First-principles data

mBJ gives tetragonal S<sub>2</sub>Si a computed energy gap of 4.21 eV.
PBE gives Hg<sub>3</sub>PbS<sub>4</sub> in R3m a reciprocal of the direction-averaged inverse hole effective mass of 0.350 m0.
PBEsol predicts that LaAlTa2O8 in P2 (remark: doubtful) has a conduction-band effective mass of 2.80 m0.
PBEsol gives Ti2MoNi in P4/mmm a mean density of states in a window of roughly ±0.2 eV centred on E<sub>F</sub> of 0.913 states/eV per atom, a Fermi-surface average of v<sub>F</sub> of 2.936 10⁵ m/s, an orientationally averaged unscreened plasma frequency of 4.539 eV, a Drude plasma frequency for light polarized in the basal plane of 4.777 eV, an unscreened plasma frequency along c of 4.019 eV and a ⟨ρλ⟩ (orientational average) of 9.092 10⁻¹⁶ Ω m².